DFT results

one Y atom on a free-standing graphene monolayer with a divacancy and 4 substitutional N at its rim, transition state for permeation through the layer / r2SCAN+rVV10 / deformation energy of the sheet: 1.91 eV
one Ru adatom on unsupported monolayer 1H-MoS2 with both S sites of one vertical column occupied by O, transition state for permeation through the layer / r2SCAN+rVV10 / deformation energy of the sheet: 7.39 eV
single Y atom on suspended single-layer GaS with one V_S in the top face, transition state for permeation through the layer / r2SCAN+rVV10 (remark: the highest hop lies on one face, not in the crossing) / deformation energy of the sheet: 2.87 eV
single Cu atom on free-standing monolayer 1H-WS2 with one S of the top layer substituted by O, transition state for permeation through the layer / r2SCAN+rVV10 / deformation energy of the sheet: 7.08 eV
single Zr atom on freestanding 1H-MoS2 monolayer with two adjacent S column vacancies (four S atoms missing), transition state for permeation through the layer / r2SCAN+rVV10 / deformation energy of the sheet: 2.18 eV
single Au adatom on a defect-free, free-standing h-BN monolayer, transition state for permeation through the layer / r2SCAN+rVV10 / deformation energy of the sheet: 11.82 eV
isolated Al atom on defective free-standing ML 1H-WS2 (one V_S, upper S sublayer), transition state for permeation through the layer / r2SCAN+rVV10 / deformation energy of the sheet: 7.59 eV
one K atom on suspended single-layer h-BN with a 21.8° tilt GB made of 5-7 rings, N-N bonded, transition state for permeation through the layer / r2SCAN+rVV10 / deformation energy of the sheet: 9.50 eV
one lithium atom on an unsupported 1T-phase HfS2 monolayer with one sulfur vacancy on the upper side, transition state for permeation through the layer / r2SCAN+rVV10 / deformation energy of the sheet: 0.66 eV
one silver atom on an unsupported 1H-WSe2 monolayer with two neighbouring selenium vacancies on the upper side, transition state for permeation through the layer / r2SCAN+rVV10 / deformation energy of the sheet: 4.73 eV
isolated Ta atom on defective free-standing ML 1H-NbS2 (one V_S, upper S sublayer), transition state for permeation through the layer / rev-vdW-DF2 / deformation energy of the sheet: 3.46 eV
single Cu atom on suspended single-layer InSe with one V_Se in the top face, transition state for permeation through the layer / r2SCAN+rVV10 / deformation energy of the sheet: 1.00 eV